DFT results

At the r2SCAN+rVV10 level, C$_{17}$H$_{11}$CoN$_{3}$O$_{4}$ in No. 7 shows a m$_{e}$* of 28.00 m_0. According to r2SCAN, Cu2SiSe2S in Cmc21 has a m$_{e}$* of 0.33 m_0. According to r2SCAN+rVV10, C$_{14}$H$_{8}$N$_{4}$S$_{6}$ in No. 2 has a m$_{e}$* of 4.60 m_0. According to r2SCAN, Ag2Cu2O3 in I41/amd has a m$_{e}$* of 2.20 m_0. According to r2SCAN+rVV10, Rb$_{5}$O$_{2}$Cl in No. 140 has a m$_{e}$* of 0.42 m_0. According to r2SCAN+rVV10, K$_{3}$Y$_{3}$ZrS$_{8}$ in No. 166 has a m$_{e}$* of 0.79 m_0. At the r2SCAN level, AgHg4F10 in C2/m shows a m$_{e}$* of 6.10 m_0. According to r2SCAN, NaAgPtF$_{6}$ in No. 163 has a m$_{e}$* of 3.10 m_0. At the r2SCAN level, CePa$_{2}$O$_{7}$ in No. 166 shows a m$_{e}$* of 9.90 m_0. At the r2SCAN+U+rVV10 level, K2MoBr4F2 in Fmmm shows a m$_{e}$* of 5.00 m_0. According to r2SCAN+rVV10, RbSnI2Br in P21/m has a m$_{e}$* of 0.52 m_0. At the r2SCAN+U level, La$_{3}$Cr$_{4}$AmO$_{12}$ in No. 6 shows a m$_{e}$* of 14.00 m_0. At the r2SCAN level, Ca6N3Br2Cl in P-3m1 shows a m$_{e}$* of 0.62 m_0. At the r2SCAN+rVV10 level, C$_{16}$H$_{12}$K$_{2}$O$_{6}$ in No. 14 shows a m$_{e}$* of 6.30 m_0. At the r2SCAN+rVV10 level, NaAlTe$_{2}$ in No. 140 shows a m$_{e}$* of 0.32 m_0. According to r2SCAN, magnesium sulfide in No. 136 has a m$_{e}$* of 0.30 m_0.